First-principles data

When an O atom (bonded to 2 In and 1 Zn; 3.61 Å from the defect) at interstitial H (charge +1; as a hydroxyl; nearest metals Zn at 2.4 Å, Zn at 2.4 Å, Zn at 2.5 Å, Zn at 2.8 Å and Zn at 2.8 Å) in amorphous oxide of In and Zn in the atomic ratio 1:5 is calculated with LAK on r2SCAN geometries (remark: such values missed their lab check; a learned potential made the glass), the ¹⁷O quadrupole coupling constant (C_Q) is 4.72 MHz.

When an extra Ag atom in amorphous SiO2 of ordinary density, built by bond switching (mean over cells' lowest sites) is calculated with r2SCAN+rVV10 on r2SCAN geometries (remark: not checked against measurements; the glass is a bond-switching model), the (+/0) defect level above the top of the valence band is 4.21 eV and the (0/−) defect level above the top of the valence band is 4.63 eV.

When a free-standing (001) film of 6 cation layers cut from monoclinic (P21/c) Hf0.5Zr0.5O2 (Hf and Zr in alternate planes, 2×1 cell, bare, doped with 1 N for O and 1 F for O per 53 Å² cell, dopants in the middle layers) is calculated with r2SCAN+rVV10 (remark: not checked against measurements), the N doping energy relative to HF and NH3 as reactants and H2O as product is 1.854 eV per N.

We ran HSE06 on Cu on Si's site in ZrSiO4 [I41/amd] (remark: this method missed its lab check on levels) and found that its zero-phonon transition energy for electron capture by the q = -1 defect is 3.86 eV, its Franck–Condon relaxation energy on electron trapping by the -1 charge state is 1.09 eV, its mean phonon energy ħω for electron capture at q = -1 is 84 meV, its lower bound on the Huang–Rhys factor S for electron capture in charge state -1 is 13.0, its configuration-coordinate crossing-point barrier for electron capture by the -1 charge state is 1.76 eV and its vertical emission energy for radiative electron capture by the -1 state is 2.77 eV.

We ran r2SCAN+rVV10//rev-vdW-DF2 on AlH(N(CH3)2)2 on the Al-terminated Ni2Al3(10-11) slab (remark: the same calculation in rev-vdW-DF2 missed its lab check) and found that its E_ads (negative if bound) is -3.44 eV and its energy of formation from Al(s), CH4(g), NH3(g) and H2(g) is 0.79 eV.

When gaseous Zr(OMe)4(OMe2)⁻ (doublet, in loosely held pieces, anion of: (dimethyl ether)tetramethoxozirconium) is calculated with ωB97X-D3(BJ), the zero-point energy is 6.466 eV.

We ran HSE06 on r2SCAN geometries on an In atom (bonded to 6 O at 2.11 to 2.39 Å) in In-Ga-Zn oxide (amorphous, 3:2:1 metal atomic ratio) (defect-free quenched configuration #8) (remark: such values missed their lab check, which had only other elements; a learned potential made the glass) and found that its ¹¹⁵In quadrupole coupling C_Q (eQV_zz/h) is 258 MHz.

When the reaction cyclo[CH(CH3)CH2CH2CH2CH2]* → cyclo[C(CH3)CH2CH2CH2CH2]* + H* on Al-terminated D023-ZrAl3(110) is calculated with harmonic transition-state theory on RPBE//rev-vdW-DF2, the lg(k_rev/s⁻¹) at 300 °C, site-normalised, unit coverages is 3.4 and the log10 of the reaction probability per incident gas molecule at 300 °C is -19.5.

When the intermediate in the aqueous oxidation of the Si-H bond of SiH(GeH3)(OH)-H (a cluster model of SiGe) by H2O2 (3 further explicit waters, etchant at 1 mol/L, multistep oxidation; at this point: adduct) is calculated with B3LYP-D4/C-PCM, the d(Si–H) for the bond to the leaving group is 1.489 Å.

When V_O near the HfO2/GaAs(110) interface (4.2 Å into amorphous HfO2 from interface 1, the upper GaAs(110) face against HfO2, site bonded to 4 Hf) is calculated with HSE06 (remark: one site in one model; a metastable level; includes a wider rearrangement of the stack; not converged with the cell's size; this method missed its lab check; includes rebonding), the defect transition level above the valence band of GaAs for charge +1 → 0, without lattice relaxation after the transition is 1.46 eV, the E_relax after vertical transition (+1 → 0) is 1.34 eV and the 1D configuration coordinate offset ΔQ, charge states +1/0 is 19.3 amu^½ Å.

When the La–H complex (La_Zr–H_i) in baddeleyite (ZrO2) (charge 0, atom: Zr with 7 O at 2.12 to 2.20 Å and 1 H at 2.32 Å, 2.3 Å from the defect) is calculated with HSE06 ΔSCF on r2SCAN geometries (remark: such values missed their lab check, which had only other elements), the Zr 3d core-level binding energy shift from the defect-free crystal is 0.20 eV.

When the Ga recoil in GaP [F-43m] (E_PKA = 18.8 eV, single run, coordination 4 P, 144-atom box, 0 K, recoil angle ≈3° to [100] and 53° to a PKA-to-neighbor bond vector, impact parameter b = 1.8 Å for P 4.2 Å ahead) is calculated with r2SCAN molecular dynamics, the PKA displacement magnitude Δr(t = 6.01 fs) is 0.43 Å, the PKA displacement magnitude Δr(t = 7.61 fs) is 0.54 Å, the PKA displacement magnitude Δr(t = 12.57 fs) is 0.88 Å, the PKA displacement magnitude Δr(t = 17.82 fs) is 1.21 Å, the PKA displacement magnitude Δr(t = 27.12 fs) is 1.77 Å and the PKA displacement magnitude Δr(t = 38.94 fs) is 2.44 Å.

When a complex of two neighboring O_Te defects, one in each Te plane, in free-standing single-layer 2H-MoTe2 is calculated with HSE06 (remark: a lower bound, as the guest's own compounds aren't counted; not checked against measurements), the neutral defect formation energy (Mo-rich, O from O2 gas) is -4.24 eV and the neutral defect formation energy (Te-rich, O from O2 gas) is -3.24 eV.

When a single Nb adatom at a B step (with a triangular microfacet) of Ir(111) is calculated with RPBE (remark: the same calculation in r2SCAN+rVV10 missed its lab check on barriers), the terrace migration energy for hopping, upper terrace is 0.463 eV, the diffusion barrier for hopping along the lower step edge is 0.663 eV, the barrier for adatom descent by rolling over the step edge, from the upper-edge site is 0.777 eV, the Ehrlich-Schwoebel (ES) barrier, hopping mechanism, as descent saddle minus terrace saddle is 0.444 eV, the Ea for step descent by exchange (initial state at the upper step edge) is 0.446 eV and the additional step-edge barrier for exchange descent, taken as descent saddle energy minus terrace saddle energy is 0.114 eV.

When a single Au adatom on monolayer WS2 under 3% of biaxial tension is calculated with r2SCAN+rVV10, the shortest distance to an S atom at the most stable adsorption site is 2.32 Å, the had at the global-minimum site (zero at the clean surface's outermost atom) is 2.28 Å, the q_Bader at the most stable adsorption site is -0.08 e and the abs(ms) of the adatom from Hirshfeld partitioning, lowest-energy adsorption site is 0.67 μ_B.

We ran PBEsol on HSE06 geometries on the Si–vacancy complex (SiAl–VO) in theta-Al2O3 [C2/m] (charge 0, spin 1/2, on the Al site with 4 O at a mean 1.77 Å and the O site with 3 Al at a mean 1.79 Å, about C1 symmetry, nucleus: O with 3 Al at 1.75 to 1.88 Å, 1.87 Å from the atom with the most spin) and found that its isotropic ¹⁷O hyperfine constant A_iso is -48.3 MHz, its anisotropic ¹⁷O hyperfine coupling constant b (A∥ = a + 2b) is -6.08 MHz, its ¹⁷O quadrupole coupling constant is 2.44 MHz and its net unpaired spin inside the atomic Voronoi polyhedron is 0.052 electrons.

When a Ga atom (with a share of the trapped electrons; neighbours O at 1.87, 1.88 and 1.92 Å; nearest metal Ga at 2.41 Å; 2.88 Å from the defect) at interstitial H (charge -1; as a hydroxyl; nearest metals Ga at 2.6 Å, Ga at 2.7 Å, Ga at 2.8 Å, Ga at 2.9 Å and Ga at 3.0 Å) in amorphous oxide of In and Ga in the atomic ratio 1:5 is calculated with r2SCAN ΔSCF (remark: not checked against measurements; a learned potential made the glass; metals trap two of the electrons, and in HSE06 such forms are almost never as stable as charge +1; includes a lasting rearrangement of the glass; without the cell's charged background, about 0.2 eV higher per unit of positive charge), the gallium 2p core-level binding energy minus its mean value in the film without defects is -0.62 eV.

When cubic rocksalt (B1) AlN with 25% yttrium substitution on the cation sublattice (unstressed, disorder represented by a single Al36Y12N48 quasirandom cell) is calculated with r2SCAN+rVV10 (remark: this method missed its lab check), the energy relative to the wurtzite-type (B4) structure is 242.2 meV per formula unit.

We ran harmonic transition-state theory on rev-vdW-DF2 on the surface reaction Ru(C2H5)Cl(CO)3_ads → RuCl(CO)3_ads + C2H5_ads at the Al/Ru-terminated (110) surface of RuAl (remark: this method missed its lab check on barriers; a ligand is bound by another atom than usual) and found that its log10 kf(200 °C) in s⁻¹ is -3.6, its log10 kf(300 °C) in s⁻¹ is -0.7 and its log10 kf(400 °C) in s⁻¹ is 1.4.

When a recoiling Ga atom in GaN [P63mc] (wurtzite structure, bonded to 4 N, 192-atom cell at 0 K, kicked about 3° off [11-20], 33° from pointing at a bonded neighbour, on a line that passes 0.2 Å from the Ga atom 3.2 Å ahead, one trajectory after a recoil of 74 eV) is calculated with r2SCAN molecular dynamics, the final N_vac(Ga) is 0.00, the final N_vac(N) is 1, the residual misplaced atom count (interstitial, shifted or anti-site) is 2, the number of replacement atoms (excluding antisites) is 0.00 and the final PKA distance d_final from its starting site is 0.0 Å.

When Al3Sc [Pm-3m] (L12 structure, in compression along [110], other stresses relaxed) is calculated with r²SCAN (remark: past the first instability in r2SCAN), the length of the most stretched Al–Al bond at 18% compressive strain is 2.961 Å, the length of the most stretched Al–Al bond at 20% compressive strain is 2.963 Å, the length of the most stretched Al–Al bond at 22% compressive strain is 2.976 Å, the length of the most stretched Al–Al bond at 24% compressive strain is 2.988 Å, the length of the most stretched Al–Al bond at 26% compressive strain is 2.985 Å and the length of the most stretched Al–Al bond at 28% compressive strain is 2.980 Å.

When an In atom (bonded to 5 O; 3.83 Å from the defect) at an O vacancy with one H 3.6 Å away (charge -1; as H on metal; the missing O was bonded to 2 In and 2 Zn; the metals nearest to the vacant site are In at 1.8 Å, In at 2.1 Å, Zn at 2.3 Å, Zn at 2.4 Å and In at 3.5 Å) in In-Ga-Zn oxide (amorphous, 1:1:4 metal atomic ratio) is calculated with r²SCAN (remark: such values missed their lab check, which had only other elements; a learned potential made the glass; it may ionize in a larger cell; metals trap two of the electrons, and in HSE06 such forms are almost never as stable as charge +1), the ¹¹⁵In quadrupole coupling C_Q (eQV_zz/h) is -200 MHz and the ηQ is 0.27.

We ran HISS on Ti-site Cr (CrTi) in anatase TiO2 [I4_1/amd] (total magnetic moment 1 μB for q = +1 and 2 μB for q = 0) (remark: such values missed their lab check) and found that its classical (Franck-Condon) emission energy for radiative electron capture at charge +1 is 1.70 eV and its E_abs for electron photoemission to the conduction band from q = 0 (vertical) is 4.37 eV.

When Ti on Si's site next to interstitial H in β-Si3N4 [P63/m] (net spin 1 μB at charge 0 and 0 μB at charge -1, in a metastable form at charge -1) is calculated with DD-r2SCAN (remark: a lower electronic state was found), the mass-weighted lattice relaxation ΔQ between the 0 and -1 charge states is 1.98 amu^½ Å and the maximum displacement of any atom between the q = 0 and q = -1 geometries is 0.20 Å.

We ran rev-vdW-DF2 on SiH2I2* dissociation into SiHI2* and H* on the Si-terminated (112) surface of tetragonal WSi2 with 12.9 preadsorbed O atoms per nm² (surface cell area 1.24 nm²) (remark: this method missed its lab check on clean surfaces' barriers; the surface itself rearranges; may include a further rebuilding of the surface) and found that its reverse activation barrier from the separately adsorbed products is 1.54 eV and its transition-state energy relative to the gas-phase reactant is 0.48 eV.

We ran r2SCAN on r2SCAN+rVV10 geometries on intact adsorbed SiH3(NMe2) on bare TiN(100) (coverage 0.86 per nm²) and found that its work function Φ of the adsorbate/substrate system is 2.70 eV.

When the etch step (*Si)(*SiH)2SiI + HI(g) → (*Si)(*SiH)SiI2 + *SiH2 (HI breaking the Si-Si chain bond) on H/Si(110) at a coverage of one H on every top-layer Si atom (1.25 nm² surface cell) is calculated with r2SCAN+rVV10, the interatomic distance between the newly bonded Si and I atoms in the product is 2.78 Å and the interatomic distance between the newly bonded Si and H atoms in the product is 1.56 Å.

When O-site As (AsO) in wurtzite ZnO [P6_3mc] (total magnetic moment 0 μB for q = +3 and 1 μB for q = +2) is calculated with DD-r2SCAN (remark: it has rearranged away from the named sites; the same atoms are lower as another defect; a lower electronic state was found; one charge is never the lowest (negative U); one vibration describes it poorly; such values missed their lab check), the Huang–Rhys factor S for relaxation in charge state +3 from the geometry of charge state +2 is 61, the effective phonon energy ħΩ in charge state +3, along the +3/+2 configuration coordinate is 30 meV and the effective phonon energy ħΩ in charge state +2, along the +3/+2 configuration coordinate is 22 meV.

We ran r2SCAN ΔSCF on r2SCAN+rVV10 geometries on an F atom (in C5HF6O2; bonded to C; one of 6 alike) of reacted hexafluoroacetylacetone (enol) (split into C5HF6O2 (on Y) and H (on O)) on hydroxyl-terminated bixbyite Y2O3(111) with 3.1 bridging OH groups per square nanometer (adsorbed at an areal density of 0.52/nm²) (remark: not checked against measurements; other products may be lower) and found that its ΔEB(F 1s) vs. F bonded to C in gas-phase Hhfac, mean of 6 alike atoms is -1.55 eV, its initial-state part of the F 1s shift (relative to F bonded to C in gaseous Hhfac, a mean over 6 such atoms) is -0.75 eV and its final-state (screening) part of the F 1s shift (relative to F bonded to C in gaseous Hhfac, a mean over 6 such atoms) is -0.80 eV.

When Na diffusing by the vacancy mechanism in MoN [Pnma] (replacing molybdenum, paired with a molybdenum vacancy, with b < c < a) is calculated with r²SCAN (remark: not checked against measurements; the perfect host can distort, which makes this less sure; a structure wasn't relaxed in its final electronic state), the solute–vacancy binding energy (positive = attractive) is 0.22 eV.

When a free-standing rutile (P42/mnm) SnO2(110) slab with 6 cation layers (p(2×1), clean surfaces, 1 Ge on Sn sites per 43 Å², dopants one cation layer below the surface) is calculated with PBEsol on r2SCAN+rVV10 geometries (remark: the same calculation in r2SCAN+rVV10 missed its lab check), the E_seg of Ge from mid-film, negative = favorable is -0.064 eV per Ge.

When a single F-for-O substitution in an amorphous oxide with cation composition In:Ga:Zn = 2:3:1 (at an O position whose bonds measured 1.94 and 2.06 Å to Ga and 2.23 and 2.37 Å to In before the defect was created) is calculated with HISS (remark: a learned potential made the glass; not checked against measurements; one site in one model), the Fermi level, counted upwards from the conduction band minimum, at which the ion takes two electrons and parts into a neutral O vacancy and a distant ion (charge +1) is 0.62 eV.